Calculated properties

Compound & Space group & System & Method & Remark & Result \\
\hline
alpha-Al2O3 & R-3c & F on O's site next to Zn on Al's site, charge +1, spin 1/2, about C1 symmetry, nucleus: O with 3 Al at 1.91 to 2.00 Å, with the most spin & HSE06 & - & ¹⁷O A_iso -49.1 MHz; electron–nuclear dipolar coupling constant T for ¹⁷O (A∥ = A_iso + 2T) -111 MHz; ¹⁷O NQCC -11.8 MHz; asymmetry parameter η 0.19; local spin population from Voronoi analysis 0.703 electrons; s contribution to the site's PAW-sphere spin magnetisation 0.011 electrons \\
Mg diffusion in the Σ9 symmetric tilt grain boundary of fcc Al with (221) boundary plane and [1-10] tilt axis & - & - & RPBE & the same calculation in r2SCAN missed its lab check & energy of Mg in the substitutional position above its ground-state configuration there 0.00 eV; substitutional magnesium–aluminum vacancy pair energy relative to the most stable magnesium state there 0.06 eV; energy of interstitial or interstitialcy Mg above the most favourable Mg configuration there 0.58 eV \\
amorphous HfO2 on amorphous InGaZn4O7 & - & Si on Zn's site with added H (charge +3; 3.7 Å into the amorphous InGaZn4O7 from the interface; nearest its centre are H at 1.4 Å, Si at 1.4 Å and O at 1.6 Å) in a stack & PBEsol on HSE06 geometries & atoms' shifts narrowly missed their lab check; one small model of the interface; includes a wider rearrangement of the stack & change in initial-state In 3d binding energy caused by the defect at one atom 2.8 Å from its centre 0.55 eV; change in initial-state Zn 2p binding energy caused by the defect at one atom 2.9 Å from its centre 0.32 eV; change in initial-state O 1s binding energy caused by the defect at one atom 3.0 Å from its centre 1.17 eV; change in initial-state O 1s binding energy caused by the defect at one atom 3.3 Å from its centre 0.33 eV; change in initial-state Ga 2p binding energy caused by the defect at one atom 3.4 Å from its centre 0.63 eV; change in initial-state Zn 2p binding energy caused by the defect at one atom 3.5 Å from its centre 0.58 eV \\
the gas-phase dissociation PCl2(NiPr2)⁻ → PCl(NiPr2) + Cl⁻ & - & - & ωB97M-V//ωB97X-D3(BJ) & not checked against measurements & dissociation energy D_0 0.77 eV \\
ScF2(H2O)-OSc(OH)2(H2O) cluster model of Sc2O3 at the third transition state of scandium–oxygen bond scission by HF2⁻ in water & - & 3 further explicit waters, etchant at 1 mol/L, a path on which the metal first binds the new group; at this point: 2 H transfers & B3LYP-D4/C-PCM & - & scandium–oxygen separation along the bond to the leaving group 2.347 angstrom; imaginary-mode frequency ν_i (magnitude) 818 cm-1 \\
H2O2-induced oxidation in water of the Si–Ge linkage in a Si(OH)2F–GeH3 cluster representing SiGe & - & with 3 extra water molecules treated explicitly, 1 mol L⁻¹ etchant, oxidation via a multistep mechanism & PBE0-D3(BJ)/SMD//B3LYP-D4 & this method missed its lab check; in ωB97M-V/SMD it lies below a neighboring minimum, so is no barrier from that side & Gibbs free energy of the first transition state (Si-O bond formation and H transfer) relative to the separated reactants at 25 °C 44.2 kJ/mol \\
N dangling bond (backed by two Si) with added H near the interface of SiO2 on Si3N4 (model 2) & - & 2.9 Å into the a-Si3N4 from interface 2 & r²SCAN & one site in one model; shallow levels aren't counted; a lower structure may be missing & lowest-formation-energy charge state across the whole amorphous Si3N4 band gap 0.00 e \\
MgCl(NiPr2)⁻(g) → MgCl⁻(g) + NiPr2(g) & - & - & ωB97M-V//ωB97X-D3(BJ) & not checked against measurements & dissociation energy D_0 1.91 eV \\